Simulation summary

According to PET-OMat-S (machine-learned potential), the (100) surface plane of BiMgK [P4/nmm] (d_slab = 12.2 Å) has a specific surface energy of 0.35 J/m².

At the GGA-PBE level, the (100) surface plane of WGeSi [I4mm] (d_slab = 9.8 Å) (remark: doubtful: it includes the strain energy of another functional's geometry) shows a specific surface energy of 2.24 J/m².

According to GGA-PBEsol, substitutional tungsten on the molybdenum site in beta-MoGe2 ((001)-oriented, in-plane biaxial strain of +1%, 1 of 9 sites doped) has a density of states within about 0.4 eV of the Fermi energy of 0.251 states/eV per atom.

At the GGA-PBE level, substitutional tantalum on the titanium site in Co4TiSc [F-43m] (1 in every 4 substituted) shows a unit-cell parameter a of 6.770 Å, an average distance from the impurity site to the 16 nearest atoms of 2.836 Å and a ΔV/V (per-atom volumes) of 0.063 %.

According to HSE06@PBE, β-GaS has a calculated minimum direct band gap of 2.447 eV. When it is measured, the smallest direct gap is 2.8 eV (298 K, approximate one-photon absorption edge).

According to LDA, a two-dimensional structure of ordered Zr0.5Ti0.5Te2 [P2/m] (3-layer-thick film) (remark: doubtful) has a density of states within about 0.2 eV of the Fermi energy of 0.367 states/eV per atom.

At the WC level, Rh [Fm-3m] shows a density of states within about 0.2 eV of the Fermi energy of 1.353 states/eV per atom and a mean Fermi velocity ⟨vF⟩ of 5.904 10⁵ m/s.

At the GGA-PBEsol level, NbTa3In2Li2N8 [C222] shows a mean Nb–neighbor distance (6 nearest neighbors) of 2.231 Å.

At the GGA-PBEsol level, the (010) surface of SnGeO4 [P21/c] (9.3 Å film) shows a specific surface energy of 1.16 J/m².

At the MACE-MPA-0 (machine-learned potential) level, a substitutional indium dopant in alpha-Ta (1 in every 32 substituted) shows a substitution energy E_sub of 0.29 eV.

According to GGA-PBEsol, the (001) surface of B20 CoGe [P213] (9.1 Å film) has a work function Φ of 4.57 eV.

At the GGA-PBEsol level, neutral antisite rhodium on the ruthenium sublattice in Al2RhRu [P4/mmm] (vs. pure elements, 32 atoms/cell) shows an E_f of -1.11 eV.

According to SCAN, the (001) surface plane of beta-TaNO [P2_1/c] (d_slab = 10.3 Å) has a VBM depth below vacuum of 7.22 eV.

At the r²SCAN level, the (110) surface of rock-salt TaC [Fm-3m] (14.1 Å film) shows a density of states within about 0.2 eV of the Fermi energy of 0.356 states/eV per atom.

At the GGA-PBEsol level, the (100) surface plane of NbVO4 [I-4m2] (d_slab = 5.8 Å) shows a magnetization M of 0.25 Bohr magnetons per atom.

According to LDA, AgCdAsO4 [Cmcm] has a ΔEf of -1.08 eV per atom.